Formula & Symmetry & System & Theory & Remark & Specific surface energy [J/m2] \\
\hline
(010) SrCaHgP$_{2}$ surface & No. 36 & 8.3 Å thin film & HSE06 & - & 0.79 \\
(010) In$_{2}$AlNP$_{2}$ surface & No. 44 & 9.8 Å thin film & r2SCAN & - & 0.89 \\
(11$\bar{2}$0) CrMo$_{3}$C$_{2}$N$_{2}$ surface & No. 156 & 4.2 Å thin film & SevenNet-l3i5 (machine-learned potential) & - & 2.34 \\
Au3Cu & R-3m & (11-20) surface, 5.7 Å film & PBEsol & - & 1.31 \\
Au3O4 & P21/c & (001) surface, 8.1 Å film & SevenNet-l3i5 (machine-learned potential) & - & 0.69 \\
Cu2SiSeTe2 & Cmc21 & (010) surface, 3.5 Å film & WC & doubtful: it includes the strain energy of another functional's geometry & 0.36 \\
(110) Ta$_{2}$WMo surface & No. 123 & 4.5 Å thin film & PBEsol & - & 3.10 \\
Zr2Ti3Ge4 & P21/c & (010) surface, 6.9 Å film & HSEsol & doubtful: it includes the strain energy of another functional's geometry & 2.40 \\
(100) CaRh$_{2}$Ge$_{2}$ surface & No. 139 & 4.1 Å thin film & LDA & doubtful: it includes the strain energy of another functional's geometry & 1.65 \\
(10$\bar{1}$1) Ti$_{7}$Ni$_{6}$ surface & No. 166 & 8.2 Å thin film & MEAM (force field) & - & 2.67 \\
(100) SrMg$_{2}$Ir$_{2}$ surface & No. 139 & 13.1 Å thin film & revTPSS & doubtful: it includes the strain energy of another functional's geometry & 1.32 \\
(11$\bar{2}$0) ZrNb$_{2}$CrC$_{4}$ surface & No. 160 & 4.7 Å thin film & r2SCAN & doubtful & 3.22 \\